Calculated properties

formula; symmetry; system; method; calculated band gap [eV]; observed
Mo2SeS3; -; 2D form; GFN1-xTB (tight binding); 1.27; -
Hf2ZrS2Se4; Cm; -; rVV10; 0.56; -
hexagonal ferrous selenide(11-20) surface; P6_3/mmc; 5.6 Å slab; GGA-PBEsol; 0.00; -
monoclinic molybdenum(IV) sulfide; Cm; -; HSE06@PBE; 1.28; -
beta-Bi2Pd; -; -; LDA; 0.00; band gap = 0 eV (β, a metal, no gap)
CsCl-type cobalt monosilicide(110) surface; Pm-3m; 11.8 Å slab; GGA-PBE; 0.00; -
monoclinic AlIn2P2As; Cm; -; PBE+D3(BJ); 0.62; -
wurtzite boron phosphide(10-10) surface; P6_3mc; 11.0 Å slab; GGA-PBEsol; 0.45; bulk BP (phase not stated): band gap = 2.1 eV (approximate value)